CoYB2O6 (space group No. 60) / r2SCAN+U / density 4.89 g/cm³
FeRuP3 (space group C2221) / r2SCAN+rVV10 / density 5.79 g/cm³ / cohesive energy 4.79 eV/atom